* monoclinic HfO<sub>2</sub>, W<sub>Hf</sub> center, total magnetization (μB): 0 for q = +2, 1 for q = +1: HISS (remark: the host also self-traps holes; such values missed their lab check) classical (Franck-Condon) emission energy for radiative hole capture at charge +1 2.15 eV, vertical optical transition energy for hole ionization at q = +2 4.14 eV